Calculated properties

all-amorphous Al₂O₃-on-InGaZnO₄ stack, In atom (bonded to 3 O at 2.06 to 2.19 Å and 1 N at 2.16 Å; bonded to the added N; 1.0 Å into the amorphous Al2O3 from the interface) at an O vacancy with added N (charge -1; 2.6 Å into the amorphous Al2O3 from the interface) in a stack; DFT-HSE06 (remark: one small model of the interface; includes a wider rearrangement of the stack); ground-state intrinsic atomic orbital (IAO) charge on the indium atom: 1.28 e